Computed values

crystal	case	theory	min eig(Pij), elastic dipole tensor, q = +1, EF − E_VBM = 0 (positive for expansion) [eV]	intermediate principal component of the defect elastic dipole in charge state +1, Fermi energy at the valence-band maximum, positive for a defect that expands the host [eV]	largest principal value of the elastic dipole tensor in charge state +1 with the Fermi level at the VBM (positive for lattice expansion) [eV]
Si	tungsten interstitial, lowest-energy structure taken separately for each charge	DD-r2SCAN	2.9	2.9	3.2